DFT results

Compound, Space group, Case, Functional, Remark, Result, measured
cinnabar-type HgO, -, -1.5% equibiaxial strain in (10-10), HSE06+D3, -, calculated band gap 2.6 eV, unstrained HgO (Pnma): band gap 2.19 eV (photoconductivity)
Ag3AlS4, Pmm2, -, r2SCAN-L, doubtful: it includes the strain energy of another functional's geometry, energy relative to the I-42m order 16.99 meV/atom, -